DFT results

Formula & Space group & System & Theory & Result \\
\hline
(010) LaNi surface & Cmcm & - & RPA, on RPBE's structures & adsorption energy of OH in the random phase approximation -1.90 eV \\
U3HfN4 & P2/c & interstitial H & r2SCAN & single-atom hydrogen binding energy in the host -0.22 eV; volume change on inserting one H atom 4.5 Å³; H-induced change in net cell magnetic moment (one atom added) 1.42 μ_B \\
(312) Ti$_{6}$IrZn surface & Pm$\bar{3}$ & - & r2SCAN & surface energy 2.05 J m-2 \\
Cs$_{2}$KZrOF$_{5}$ & I4mm & - & r2SCAN & calculated band gap 5.67 eV \\